First-principles data

1. reaction Al(iPr-amd)I2* → Al(iPr-amd)I* + I* on Al-terminated θ-CuAl2(001), iPr-amd: N,N'-diisopropylacetamidinate: rev-vdW-DF2 (remark: this method missed its lab check) ETS − EIS, with the adsorbed reactant as initial state 0.11 eV, ETS − E(gas-phase reactant) -1.28 eV
2. Mo (space group Im-3m, cubic), O_i center, 108-site supercell: DFT (r2SCAN) largest eigenvalue of the elastic dipole tensor 28.9 eV
3. Al (space group Fm-3m), in biaxial tension in (111), equal strains in the plane, free along its normal: DFT (r2SCAN) change in volume when biaxially strained by 0.8% 1.0 %, change in volume when biaxially strained by 2% 2.4 %, change in volume when biaxially strained by 4% 4.9 %, change in volume when biaxially strained by 6% 7.4 %, change in volume when biaxially strained by 8% 9.8 %, change in volume when biaxially strained by 10% 12.2 %
4. otherwise clean Si(001)-2×1, strained by −3.0% in its plane, reaction SiH3* → SiH2* + H* (decomposition of an adsorbed fragment; the group's H moves to a surface Si atom that is three or more bonds from its site, and its Si atom bonds to a surface Si atom that is two bonds from its site) at the two atoms of one dimer (Si-SiH3 and Si-H), 2.22 nm² cell: rev-vdW-DF2//r²SCAN+rVV10 (remark: r2SCAN+rVV10 missed its lab check on barriers; a state with two lone dangling bonds may have a lower, spin-polarized form) reaction barrier 1.07 eV, reverse barrier 1.37 eV
5. F⁻ formation from gaseous InF(NH2)2 by electron-induced ion-pair dissociation, leaving In(NH2)2⁺: CCSD(T)//ωB97X-D3(BJ) (remark: not checked against measurements) 0 K thermochemical threshold energy 8.29 eV
6. cyclo[C(CHCH3)CCHCHCH](ads) on NiSi2(111), Si-terminated: rev-vdW-DF2 Bader net charge Q_ads -1.59 e, adsorption-induced work function shift Δφ for a surface area of 1.15 nm² per adsorbate -0.59 eV, highest harmonic vibrational frequency of the adsorbate 3135 cm^-1
7. aqueous cleavage of the Ge-Ge bond of GeH2(GeH3)-GeH3 (a cluster model of germanium) by HF with H3O⁺, 3 further explicit waters, etchant at 1 mol/L, its parts already together, direct path with no adduct: r²SCAN-D4/SMD//B3LYP-D4 (remark: this method missed its lab check) Gibbs energy change ΔG for forming the prereaction complex from the separated reactants at 25 °C 28.7 kJ mol⁻¹, ΔG‡ relative to separated reactants (Ge-F forming, Ge-Ge breaking, 3 H transfers, 25 °C) 173.5 kJ mol⁻¹, relative free energy of the product complex (PC) at 25 °C, with the sum of the isolated reactants set to zero 30.4 kJ mol⁻¹
8. H_i in a-In-Ga-Zn-O (In:Ga:Zn = 2:1:2), 161-atom sample no. 4, Fermi level at the conduction band minimum, against ½H2: HISS (remark: a learned potential made the glass; not checked against measurements; includes a lasting rearrangement of the glass) most-stable-site formation energy (charge -1, OH plus two adjacent trapped electrons) -0.35 eV
9. the gas-phase dissociation Ru(EtCp)(dmpd)⁻ (rearranged) → Ru(dmpd) + EtCp⁻, dmpd: 2,4-dimethylpentadienyl: ωB97M-V//ωB97X-D3(BJ) (remark: not checked against measurements; the ion is at best metastable) dissociation energy at 0 K 3.20 eV
10. wurtzite AlN (space group P63mc), Ge on N's site, charge +2, spin 3/2, about C3v symmetry, nucleus: Al with 4 N at 1.85 to 1.94 Å and 1 Al at 2.61 Å, 4.63 Å from the atom with the most spin, mean of 3 alike: hybrid DFT (HSE06) (remark: the isotropic part lacks core polarization) a_iso(²⁷Al) 3.77 MHz, ²⁷Al dipolar hyperfine coupling b (A∥ = a_iso + 2b) 0.76 MHz
11. silicon dangling bond with two O back-bonds and one Si back-bond near the SiO2/Si(110) interface, 1.4 Å into the amorphous SiO2 from interface 1, total charge 0, reaction: Si-H → bare Si + H in a nearby bond: HISS (remark: one path at one site in one model; the bonds that change differ from those named; a lower spin state wasn't relaxed; the same calculation in HSE06 missed its lab check) ETS − EIS 3.46 eV, reverse barrier 0.83 eV
12. N on O's site in amorphous InGaZnO4 (cooled at 270 K/ps), at an O site originally bonded to Zn at 1.89 Å, Zn at 1.95 Å, Zn at 2.10 Å, In at 2.17 Å: hybrid DFT (HSE06) (remark: a learned potential made the glass; not checked against measurements, and a related check on crystals missed; the RPA puts such levels lower in energy; one site in one model) charge-state transition level (1+/1-) under the CBM 0.99 eV